VTiSi2 [Pmmm, orthorhombic], constrained to the HfTiSi2 lattice by PBE => density of states within about 0.2 eV of the Fermi level 0.905 states/eV per atom, mean Fermi velocity 3.052 10⁵ m/s
SnSSe, sheet by WC (remark: doubtful: the gap is so narrow that the bands may be crossed or inverted) => theoretical band gap 0.07 eV
Ta3VO10 [Amm2, orthorhombic], ε_biax = +2.25% in the (100) plane, all other strains zero by PBE => energy relative to the unstrained cell 10.29 meV/atom, mean in-plane stress, positive in tension 4.514 GPa
LaEuP2O8 [I-4m2, tetragonal], -2% (110) biaxial strain by PBEsol => density of states within about 0.4 eV of the Fermi level 0.696 states/eV per atom, spin polarisation near the Fermi level 95.04 %, largest spin moment on one atom 6.007 μB, energy relative to the unstrained cell 5.177 meV/atom, mean in-plane stress, positive in tension -3.160 GPa